DFT results

Q: What does r2SCAN give for MoTcP2 (Pmm2)?
A: The crystal density is 7.50 g/cm^3, the energy relative to competing phases is 55 meV atom⁻¹, the atomization energy per atom is 5.28 eV atom⁻¹ and the total density of states (TDOS) at EF is 0.42 per eV per atom.

Q: What does HSE06 give for Li7Nb2O9 (P-1)?
A: The theoretical direct gap Eg^dir is 2.96 eV.

Q: What does r2SCAN give for Mn3CAs (P-4m2)?
A: The modulus of elasticity in shear is 37 GPa and the elastic modulus is 98 GPa.

Task: estimate the r2SCAN result for Ba6Ni3O10 (Imm2).
Answer: cell volume per atom 16.1 Å^3/atom

Task: estimate the r2SCAN result for Ni4Si3 (Pnma).
Answer: net magnetization 0.00 μB/atom

Q: What does PBEsol give for Ti4Mo (I4/m)?
A: The net magnetization is 0.00 μB/atom.

Task: estimate the r2SCAN result for BaCu3SbO5 (P2/c).
Answer: crystal density 6.05 g/cm^3, energy relative to competing phases 37 meV atom⁻¹, atomization energy per atom 4.48 eV atom⁻¹ and total density of states (TDOS) at EF 0.08 per eV per atom

Q: What does r2SCAN give for Hf2Ag3B3 (Cmcm)?
A: The crystal density is 11.10 g/cm^3, the energy relative to competing phases is 34 meV atom⁻¹, the atomization energy per atom is 5.57 eV atom⁻¹ and the total density of states (TDOS) at EF is 0.22 per eV per atom.

Task: estimate the DD-r2SCANH result for thortveitite-type Sc2Si2O7.
Answer: theoretical band gap 8.08 eV

Q: What does r2SCAN+rVV10 give for Mg3SnP2Se2 (P3m1)?
A: The cell volume per atom is 25.8 Å^3/atom.

Task: estimate the r2SCAN result for GaTi2SiN5 (P2/c).
Answer: crystal density 4.70 g/cm^3, energy relative to competing phases 107 meV atom⁻¹, atomization energy per atom 5.79 eV atom⁻¹ and total density of states (TDOS) at EF 0.05 per eV per atom

Task: estimate the r2SCAN result for Zn2BeO3 (C2/c).
Answer: theoretical direct gap Eg^dir 2.92 eV

Q: What does r2SCAN give for Mo2Mn4Ga3C3 (Cmcm)?
A: The cell volume per atom is 12.3 Å^3/atom.

Q: What does r2SCAN give for Mn3B (Pnma)?
A: The crystal density is 6.75 g/cm^3, the energy relative to competing phases is 18 meV atom⁻¹, the atomization energy per atom is 4.19 eV atom⁻¹ and the total density of states (TDOS) at EF is 0.27 per eV per atom.

Task: estimate the r2SCAN+U result for Ni3BBrO8 (R-3m).
Answer: theoretical direct gap Eg^dir 1.24 eV

Q: What does HSE06 give for Cd4AsPBr2 (I-42m)?
A: The theoretical band gap is 1.59 eV.